Task: estimate the DD-PBE0 on HSE06 geometries result for Sc on Mg's site next to Sc on Mg's site in MgO (space group Fm-3m) (charge 0, spin 1, about D2h symmetry, nucleus: Mg with 6 O at 2.08 to 2.15 Å, 2.95 Å from the atom with the most spin, mean of 4 alike).
Answer: quadrupole coupling eQVzz/h of ²⁵Mg -1.12 MHz and net spin on the atom (in its Voronoi cell) 0.022 electrons